Simulation summary

crystal, functional, result, experiment
smithsonite (zinc(II) carbonate), DFT-r2SCAN, energy of cohesion 5.07 eV/atom, -
L12-ordered CoPt3, DFT-PBE, m_spin(Co) 2.12 μ_B; m_spin(Pt) 0.11 μ_B, "ordered moment 1.64 μB (Cu3Au type, for Co, atomically ordered), ordered moment 0.26 μB (L1_2 ordered, for Pt, bulk, chemically ordered, polarized neutron scattering)"